Simulation summary

Compound	Symmetry	System	Theory	Remark	Result
m-HfO2	-	(Si_{Hf}–Sr_{Hf}) defect complex, q = -2, point group C1	RPBE at r2SCAN's lattice	-	mean separation of the defect's silicon atom from 3 neighbouring oxygen atoms 1.658 angstrom
ordered Hf0.5Zr0.5O2	Pc, #7	point defect Si_{Hf}, polar orthorhombic phase, alternating Hf and Zr (001) layers, charge state 0, C1 symmetry	r²SCAN	the structure may be metastable in r2SCAN	mean separation of the defect's silicon atom from 3 neighbouring oxygen atoms 1.627 angstrom; net μ_spin 0 μB
baddeleyite (ZrO2)	-	point defect Si_{Zr}, q = 0, point group C1	RPBE at r2SCAN's lattice	the structure may be metastable in r2SCAN	mean separation of the defect's silicon atom from 3 neighbouring oxygen atoms 1.674 angstrom
InGaZnO4	P2/m, #10	(N_{O}–Si_{Ga}) defect complex, ordered rows of Ga and Zn, defect charge +1, C1 point symmetry	HSE06 at r2SCAN's lattice	-	mean separation of the defect's silicon atom from 3 neighbouring oxygen atoms 1.666 angstrom; N-Si bond distance at the defect site 1.760 angstrom